{"formula": "gas-phase reaction BH2(OiPr) → BH2(OH) + propene", "xc": "transition-state theory on r²SCAN-D4//PBE0-D3(BJ)", "remark": "not checked against measurements", "log10 of the high-pressure rate constant in s⁻¹ (200 °C)": -10.7, "log10 of the high-pressure rate constant in s⁻¹ (300 °C)": -6.3, "log10 of the high-pressure rate constant in s⁻¹ (400 °C)": -3.2}
{"formula": "gas-phase reaction Mg(OEt)2 → MgH(OEt) + MeCHO", "xc": "transition-state theory on PBE0-D3(BJ)", "remark": "not checked against measurements; the saddle lies below the separated products", "log10 of the high-pressure rate constant in s⁻¹ (200 °C)": -1.2, "log10 of the high-pressure rate constant in s⁻¹ (300 °C)": 1.4, "log10 of the high-pressure rate constant in s⁻¹ (400 °C)": 3.3}
{"formula": "gas-phase reaction SiMe2(OMe)2 → SiHMe2(OMe) + HCHO", "xc": "transition-state theory on CCSD(T)//PBE0-D3(BJ)", "remark": "not checked against measurements", "log10 of the high-pressure rate constant in s⁻¹ (200 °C)": -21.4, "log10 of the high-pressure rate constant in s⁻¹ (300 °C)": -15.4, "log10 of the high-pressure rate constant in s⁻¹ (400 °C)": -11.2}
{"formula": "gas-phase reaction WO2HBr → WO2 + HBr", "xc": "transition-state theory on CCSD(T)//PBE0-D3(BJ)", "remark": "not checked against measurements; the saddle lies below the separated products", "log10 of the high-pressure rate constant in s⁻¹ (200 °C)": -22.5, "log10 of the high-pressure rate constant in s⁻¹ (300 °C)": -15.7, "log10 of the high-pressure rate constant in s⁻¹ (400 °C)": -10.9}
{"formula": "gas-phase reaction GeH3(OtBu) → GeH3(OH) + Me2C=CH2", "xc": "transition-state theory on PBE0-D3(BJ)", "remark": "not checked against measurements", "log10 of the high-pressure rate constant in s⁻¹ (200 °C)": -11.8, "log10 of the high-pressure rate constant in s⁻¹ (300 °C)": -7.3, "log10 of the high-pressure rate constant in s⁻¹ (400 °C)": -4.2}
{"formula": "gas-phase reaction AlMe2(tBu) → AlHMe2 + Me2C=CH2", "xc": "transition-state theory on ωB97M-V//PBE0-D3(BJ)", "remark": "not checked against measurements", "log10 of the high-pressure rate constant in s⁻¹ (200 °C)": -2.5, "log10 of the high-pressure rate constant in s⁻¹ (300 °C)": 0.1, "log10 of the high-pressure rate constant in s⁻¹ (400 °C)": 2.0}
{"formula": "gas-phase reaction GeMe3(NiPr2) → GeHMe3 + iPrN=CMe2", "xc": "transition-state theory on CCSD(T)//PBE0-D3(BJ)", "remark": "not checked against measurements", "log10 of the high-pressure rate constant in s⁻¹ (200 °C)": -20.0, "log10 of the high-pressure rate constant in s⁻¹ (300 °C)": -14.2, "log10 of the high-pressure rate constant in s⁻¹ (400 °C)": -10.1}
{"formula": "gas-phase reaction Ge(OiPr)2 → GeH(OiPr) + Me2CO", "xc": "transition-state theory on PBE0-D3(BJ)", "remark": "not checked against measurements; the saddle lies below the separated products", "log10 of the high-pressure rate constant in s⁻¹ (200 °C)": -0.5, "log10 of the high-pressure rate constant in s⁻¹ (300 °C)": 2.0, "log10 of the high-pressure rate constant in s⁻¹ (400 °C)": 3.7}